{"compound": "Hf3Ni2Cu4", "space_group": "P-62m", "method": "r2SCAN", "B0 [GPa]": 161}
{"compound": "cubic K2LiAlF6", "space_group": "Fm-3m", "method": "r2SCAN", "B0 [GPa]": 58}
{"compound": "SrCrTeO6", "space_group": "P312", "method": "r2SCAN", "B0 [GPa]": 105}
{"compound": "Ca2Ag3Zn4In", "space_group": "P-4m2", "method": "r2SCAN", "B0 [GPa]": 62}
{"compound": "Ni2MnGe", "space_group": "P4/mmm", "method": "r2SCAN", "B0 [GPa]": 163}
{"compound": "La3ScMg2", "space_group": "P4/mmm", "method": "r2SCAN", "B0 [GPa]": 35}
{"compound": "cubic KCdF3", "space_group": "Pm-3m", "method": "r2SCAN", "B0 [GPa]": 66}
{"compound": "ordered Mg0.5Zn2.5Hf2", "space_group": "P4/mmm", "method": "r2SCAN", "B0 [GPa]": 105}
{"compound": "ErReB4", "space_group": "Pbam", "method": "r2SCAN", "B0 [GPa]": 246}
{"compound": "Sr2AlNbO6 (strontium aluminum niobate)", "space_group": "Fm-3m", "method": "r2SCAN", "B0 [GPa]": 185}
{"compound": "ordered W0.75Mo0.25TeSe", "space_group": "P3m1", "method": "r2SCAN+rVV10", "B0 [GPa]": 46}
{"compound": "BaAu2In2", "space_group": "Pnma", "method": "r2SCAN", "B0 [GPa]": 59}
{"compound": "HfPd4Au3", "space_group": "I4/mmm", "method": "r2SCAN", "B0 [GPa]": 170}
{"compound": "Ba3P2O", "space_group": "Pbam", "method": "r2SCAN+rVV10", "B0 [GPa]": 45}
{"compound": "NdIrP", "space_group": "I41md", "method": "r2SCAN", "B0 [GPa]": 148}
{"compound": "Hf4TaC5", "space_group": "R-3m", "method": "r2SCAN", "B0 [GPa]": 264}